First-principles data

SnAl2GeO6 (R3)
functional: PBE
hole mass (harmonic mean over directions): 1.696 m_e

ZnCd3SSeTe2 (Pmm2)
functional: PBE
hole mass (harmonic mean over directions): 0.147 m_e
shear modulus (Hill average): 16.31 GPa
Young's modulus (Hill average): 43.49 GPa
highest zone-centre vibration of the computed cell: 248.5 cm⁻¹
energy of mixing from Cd4SSeTe2 and Zn4SSeTe2 in the Pmm2 structure: 6.466 meV/atom
Poisson's ratio (Hill average): 0.334

WMoSe₃Te (C2/m), two-dimensional crystal, 1L
functional: vdW-DF2
hole mass (harmonic mean over directions): 0.654 m_e

SnGeSe₂ (Pmc2₁), two-dimensional crystal, N = 3 layers
functional: rev-vdW-DF2
hole mass (harmonic mean over directions): 0.269 m_e

BaPbTiSnO6 (F-43m)
functional: PBE
remark: doubtful
hole mass (harmonic mean over directions): 1.346 m_e

SnSi₅C₆ (Cm)
functional: SCAN
hole mass (harmonic mean over directions): 0.519 m_e

AlIn₅P₃As₃ (Cm)
functional: PBE
remark: doubtful: the gap is so narrow that the bands may be inverted
hole mass (harmonic mean over directions): 0.066 m_e

Pb₃BiSb₅Te₁₂, two-dimensional crystal
functional: PBEsol
hole mass (harmonic mean over directions): 0.280 m_e

AlCl₃ (C2/m), two-dimensional crystal, N = 2 layers
functional: rev-vdW-DF2
hole mass (harmonic mean over directions): 1.857 m_e

B₄N₃P (Cm)
functional: r2SCAN
hole mass (harmonic mean over directions): 0.312 m_e

SnGe₂SeTe₂ (P3m1)
functional: PBE
remark: doubtful
hole mass (harmonic mean over directions): 0.199 m_e

BiAsSe₂Te (R3m)
functional: LDA
hole mass (harmonic mean over directions): 0.164 m_e

Mg3Hg3Se5S (Cm)
functional: AM05
hole mass (harmonic mean over directions): 0.188 m_e
energy of mixing from MgHgS2 and MgHgSe2 in the R3m structure: 5.490 meV/atom

ScInN₂ (Pmmn)
functional: PBE
hole mass (harmonic mean over directions): 0.590 m_e
shear modulus (Hill average): 104.3 GPa
Young's modulus (Hill average): 261.6 GPa
Poisson's ratio (Hill average): 0.254
longitudinal speed of sound in a polycrystal: 7.062 km/s

HfZrCl₈ (P2)
functional: LDA
remark: doubtful
hole mass (harmonic mean over directions): 1.386 m_e

AgMg₂GaS₄ (Pmn2₁)
functional: PBEsol
remark: doubtful
hole mass (harmonic mean over directions): 0.779 m_e